- Rb2CaMgSb2 (P-4m2): PBEsol arithmetic mean of the Voigt and Reuss shear moduli 11.97 GPa, E_Hill 30.22 GPa, single-crystal elastic constant C11 43.80 GPa, single-crystal elastic constant C12 9.36 GPa, single-crystal elastic constant C13 13.27 GPa
- RuNi2Ga (P4/mmm): MACE-MPA-0 (machine-learned potential) arithmetic mean of the Voigt and Reuss shear moduli 66.06 GPa, E_Hill 176.3 GPa, single-crystal elastic constant C11 216.9 GPa, single-crystal elastic constant C12 180.1 GPa, single-crystal elastic constant C13 137.1 GPa, single-crystal elastic constant C33 254.6 GPa
- InSiO3 (P-31m): SevenNet-l3i5 (machine-learned potential) arithmetic mean of the Voigt and Reuss shear moduli 45.74 GPa, E_Hill 119.3 GPa, single-crystal elastic constant C11 198.7 GPa, single-crystal elastic constant C12 91.40 GPa, single-crystal elastic constant C13 50.37 GPa, single-crystal elastic constant C33 150.8 GPa
- Rh2CoSe6 (C2/m): PET-OMat-S (machine-learned potential) arithmetic mean of the Voigt and Reuss shear moduli 45.43 GPa, E_Hill 116.4 GPa, polycrystalline Poisson's ratio ν (Hill average) 0.281, polycrystalline longitudinal sound velocity 4.539 km/s, S-wave velocity of the polycrystalline material 2.506 km/s, Debye temperature Θ_D from the average sound velocity 312.5 K
- Ta4TiFe (C2/m): SevenNet-0 (machine-learned potential) arithmetic mean of the Voigt and Reuss shear moduli 32.74 GPa, E_Hill 93.07 GPa, polycrystalline Poisson's ratio ν (Hill average) 0.421, polycrystalline longitudinal sound velocity 4.198 km/s, S-wave velocity of the polycrystalline material 1.546 km/s, Debye temperature Θ_D from the average sound velocity 204.4 K
- CaY2O4 (Fd-3m), on the lattice of CaLa2O4: MACE-MPA-0+D3(BJ) (machine-learned potential) arithmetic mean of the Voigt and Reuss shear moduli 39.81 GPa, E_Hill 95.46 GPa, single-crystal elastic constant C11 93.62 GPa, single-crystal elastic constant C12 32.51 GPa, single-crystal elastic constant C44 47.51 GPa, polycrystalline Poisson's ratio ν (Hill average) 0.199
- NbPt2Al5 (I4/mmm): MACE-MPA-0 (machine-learned potential) arithmetic mean of the Voigt and Reuss shear moduli 66.89 GPa, E_Hill 173.2 GPa, single-crystal elastic constant C11 198.2 GPa, single-crystal elastic constant C12 95.54 GPa, single-crystal elastic constant C13 109.2 GPa, single-crystal elastic constant C33 255.5 GPa
- ordered Ti2Al0.5Ga0.5 (Cmmm): PET-OMat-S (machine-learned potential) arithmetic mean of the Voigt and Reuss shear moduli 49.05 GPa, E_Hill 129.0 GPa, polycrystalline Poisson's ratio ν (Hill average) 0.315, polycrystalline longitudinal sound velocity 6.143 km/s, S-wave velocity of the polycrystalline material 3.192 km/s, Debye temperature Θ_D from the average sound velocity 417.2 K